Calculated properties

- Ge₃Si in P3m1, -1% uniaxial strain along [0001]: PBEsol average Poisson strain 0.146 %
- In2Ga6Se5S3 in P3m1, -0.8% uniaxial strain along [11-20]: PBE+D3(BJ) average Poisson strain 0.175 %
- SmB₅P in P4mm, +1.2% uniaxial strain along [001]: PBE average Poisson strain -0.184 %
- ZnSiN₂ in P3m1, +0.5% uniaxial strain along [0001]: PBEsol average Poisson strain -0.099 %
- NaCl-type SnSb, +1% uniaxial strain along [111]: PBE (remark: doubtful) average Poisson strain -0.391 %
- 1T-TiTe₂ in P3̄m1, -1.2% uniaxial strain along [1-100]: PBE+D3(BJ) average Poisson strain 0.295 %
- TaZrC₂ in R3̄m, +1% uniaxial strain along [0001]: PBEsol average Poisson strain -0.244 %
- Co2PdPtNi2 in P3m1, -0.8% uniaxial strain along [0001]: PBEsol average Poisson strain 0.198 %
- 1T-SnSe₂ in P3̄m1, +1% uniaxial strain along [1-100]: PBE+D3(BJ) average Poisson strain -0.326 %
- PbCsBr₂I in P4/mmm, +1.6% uniaxial strain along [110]: PBEsol average Poisson strain -0.569 %
- Ru₄NbTa₃ in I4/mmm, +2.4% uniaxial strain along [001]: PBE average Poisson strain -0.796 %
- CsP4F13 in I-4, -1.5% uniaxial strain along [001]: PBE average Poisson strain 0.569 %
- MgGeN₂ in R3̄m, +0.8% uniaxial strain along [0001]: PBE average Poisson strain -0.065 %
- AlAsO₄ in P3₁21, +1.6% uniaxial strain along [0001]: PBE average Poisson strain -0.394 %
- Fe4SnSi3 in R3, -0.5% uniaxial strain along [0001]: PBE average Poisson strain 0.140 %
- AgCuO in Cmme, +3.6% uniaxial strain along [001]: PBE (remark: doubtful) average Poisson strain -1.365 %